First-principles data

Calculations on Sr2GdTaO6 (P21/c) with r²SCAN (remark: the magnetic order is undecided) yield a largest atomic moment of 6.84 μB, a magnetisation of 0.57 T and a lead of parallel spins over the best other order of 0.0 meV per magnetic atom.